Computed values

Compound	Space group	System	Method	Remark	Result
La₅Ag₂In	I4/mcm	neutral In vacancy defect, 32-atom host supercell, chemical potentials taken from the elemental phases	r2SCAN	-	defect formation enthalpy ΔHf 2.41 eV
InSnI3	R-3	-	SCAN	-	conduction-band effective mass 0.56 m_0
CaMg6VO8	P4/mmm	neutral O vacancy (next to 5 Mg and 1 V), 32-atom cell, from the pure elements	r2SCAN	-	defect formation enthalpy ΔHf 6.78 eV
Fr3IrF6	Fm-3m	(110) surface, 10.2 Å film	r²SCAN+D3(BJ)	-	conduction band minimum below the vacuum level 1.62 eV
Ca₃Ga₄Si₂	C2/m	-	PET-MAD-S 1.6 (machine-learned potential)	-	E_f -0.57 eV per atom
LaPt3B	Pm	neutral B-on-Pt antisite (12-fold site), 30-atom cell, from the pure elements	PET-OMAD-S (machine-learned potential)	-	defect formation enthalpy ΔHf 2.36 eV
Hf₂Zr₂C₃O	R-3m	neutral C vacancy defect (next to 6 Hf), 32-atom host supercell, chemical potentials taken from the elemental phases	SevenNet-l3i5 (machine-learned potential)	-	defect formation enthalpy ΔHf 1.45 eV
K₂B₂S₇	P-1	substitutional Ba impurity at the K site, site fraction 1/8	vdW-DF2	-	net spin magnetisation per cell 1.005 μB; maximum site-projected spin moment 0.285 μB
BaPbF₆	R-3m	neutral F vacancy defect, periodic cell with 24 atoms	PBEsol+D3(BJ)	-	net spin magnetisation per cell 1 μB; maximum site-projected spin moment 0.259 μB
Ca3VN3	Cmcm	Cd substituting for V, 1 in 4	TASK	-	net spin magnetisation per cell 1 μB; maximum site-projected spin moment 0.613 μB
La2CuSi2	C2/m	(010) surface, 6.3 Å film	HISS	doubtful: it includes the strain energy of another functional's geometry	γ_surf 1.34 J m-2
Sc2BiS	R-3m	Se substituting for S, 1 in 7	HISS	-	D(E) averaged from about 0.4 eV below to about 0.4 eV above EF 0.354 states/eV per atom
WMo₂Al₈	C2/m	substitutional Ga impurity at the Al site (next to 8 Al, 3 Mo and 1 W), site fraction 1/24	r2SCAN	-	cell parameter a 9.149 Å; b 3.637 Å; lattice parameter c 10.03 Å; average distance from the dopant site to its 12 nearest neighbors 2.764 Å; relative change in volume per atom -0.043 %
CaGaAl₂	-	(001)-oriented film, thickness ≈ 11 Å, indices referred to the ordered cell, In substituted for the outermost Al	LDA	-	work function 4.04 eV
YSc2In3N6	Cm	neutral N vacancy (next to 3 In, 2 Sc and 1 Y), 24-atom cell	HSE06	doubtful: the moment doesn't fit the electron count, so bands are partly filled on this k-mesh	calculated largest Eg near the Fermi energy 0.997 eV; calculated energy separation between the highest filled and lowest empty states 0.000 eV; net spin magnetisation per cell 0.745 μB; maximum site-projected spin moment 0.073 μB
Ta7Ru6B8	P6/m	C substituting for B (6-fold site), 1 in 16	r²SCAN+SOC	-	D(E) averaged from about 0.4 eV below to about 0.4 eV above EF 0.389 states/eV per atom